Calculated properties

The (010) surface of MgCd3O4 [Amm2] (13.0 Å film) was studied in optB88-vdW (remark: doubtful: the cells may differ in a second way, such as a distortion that only some of them made, so their differences needn't come from the stated change), where its ionization energy equals 5.76 eV.

The (010) surface of Ga2S2Se [Cc] (9.8 Å film) was studied in HSE06@PBE, where its ionization energy equals 6.67 eV.

The (11-20) surface of α-lithium gallium oxide [R-3m] (8.7 Å film) was studied in PBE, where its ionization energy equals 5.98 eV.

Within PBE+D3(BJ), an isolated sheet of matlockite-type bismuthyl iodide (3 layers) is found to have an ionization energy of 6.28 eV.

An isolated sheet of Sn2SSe3 [P2_1/m] (2 layers) was studied in LAK, where its ionization energy equals 6.38 eV.

Within HSE06@PBE, an isolated sheet of SO6I2 [C2/c] (2 layers) is found to have an ionization energy of 8.13 eV.

A sheet of In2Te5 was studied in AM05, where its ionization energy equals 4.86 eV.

Within r2SCAN+D4, an isolated sheet of Sb2Se2Te [R-3m] (1 layer) is found to have an ionization energy of 5.62 eV.

The (100) surface of orthorhombic magnesium silicon nitride [Pna2_1] (13.3 Å film) was studied in LAK, where its ionization energy equals 4.98 eV.

The (11-20) surface of In3P2As [P3m1] (8.3 Å film) was studied in revPBE+D3(BJ), where its ionization energy equals 5.00 eV.

Within LDA, the (110) surface of zinc blende SiGe (9.8 Å film, hydrogen-capped) is found to have an ionization energy of 4.61 eV.

An isolated sheet of β-hafnium nitride iodide (2 layers) was studied in PBE, where its ionization energy equals 5.00 eV.